| compound | method | interlayer distance at the interface [Å] |
|---|---|---|
| Nb (110)/scheelite-type LiYF4 (101) interface | r2SCAN+rVV10 | 1.78 |
| Ag (111)/fluorite-type SrF2 (111) interface | r2SCAN+rVV10 | 2.61 |
| Cu (111)/shcherbinaite-type V2O5 (001) interface | r2SCAN+rVV10 | 1.35 |
| Ag (001)/rock salt-type KCl (001) interface | r2SCAN+rVV10 | 3.04 |
| Cu3Au(111) on HfO2(210) (polar orthorhombic hafnia structure) | r2SCAN+rVV10 | 1.99 |
| Ni (111)/antifluorite-type Na2O (110) interface | r2SCAN+rVV10 | 2.32 |
| W (110)/HfO2 (111) (baddeleyite type) interface | r2SCAN+rVV10 | 1.61 |
| Bi (0001)/Zr-terminated orthorhombic perovskite-type CaZrO3 (010) interface | r2SCAN+rVV10 | 2.74 |
| In (101)/Zr-terminated orthorhombic perovskite-type SrZrO3 (010) interface | r2SCAN+rVV10 | 2.58 |
| Ir (111)/rock salt-type MgO (110) interface | r2SCAN+rVV10 | 2.26 |
| Re (0001)/lithiophosphate-type Li3PO4 (110) interface | r2SCAN+rVV10 | 2.35 |
| Pd (111)/wurtzite-type BeO (11−20) interface | r2SCAN+rVV10 | 2.23 |
| Sb (0001)/La-terminated X1 oxyorthosilicate-type La2SiO5 (010) interface | r2SCAN+rVV10 | 2.51 |
| Ru (0001)/X2 oxyorthosilicate-type Y2SiO5 (001) interface | r2SCAN+rVV10 | 1.62 |
| In (101)/scheelite-type PbWO4 (101) interface | r2SCAN+rVV10 | 2.72 |
| Rh (001)/rhombohedral trifluoride-type AlF3 (11−20) interface | r2SCAN+rVV10 | 1.93 |
| Rh (001)/ilmenite-type ZnTiO3 (10−14) interface | r2SCAN+rVV10 | 1.48 |
| Ag (111)/zabuyelite-type Li2CO3 (001) interface | r2SCAN+rVV10 | 2.78 |
| Pd (111)/rock salt-type BaO (001) interface | r2SCAN+rVV10 | 2.42 |
| Al(111) on NaF(110) (rock salt structure) | r2SCAN+rVV10 | 2.39 |
| Ni (001)/Mg-terminated cubic perovskite-type KMgF3 (001) interface | r2SCAN+rVV10 | 2.31 |
| Fe (110)/TiO2-terminated cubic perovskite-type BaTiO3 (001) interface | r2SCAN+rVV10 | 1.95 |
| Cu (111)/rock salt-type CaO (001) interface | r2SCAN+rVV10 | 2.58 |
| Sn (100)/rutile-type SnO2 (110) interface | r2SCAN+rVV10 | 2.03 |
| Pt (111)/Ga2O3 (01−12) (corundum type) interface | r2SCAN+rVV10 | 2.02 |
| Pb (001)/rhombohedral perovskite-type LaAlO3 (11−20) interface | r2SCAN+rVV10 | 2.43 |
| Ag (111)/orthorhombic perovskite-type LaScO3 (010) interface | r2SCAN+rVV10 | 2.09 |
| Ru (0001)/rhombohedral perovskite-type LaAlO3 (10−10) interface | r2SCAN+rVV10 | 2.17 |
| Au (111)/orthorhombic perovskite-type LaScO3 (100) interface | r2SCAN+rVV10 | 2.14 |
| Ni (111)/β-NaFeO2-type LiGaO2 (010) interface | r2SCAN+rVV10 | 1.78 |
| Zn (0001)/orthorhombic perovskite-type LaScO3 (010) interface | r2SCAN+rVV10 | 2.07 |
| Ir(111) on Al2SiO5(101) (andalusite structure) | r2SCAN+rVV10 | 1.92 |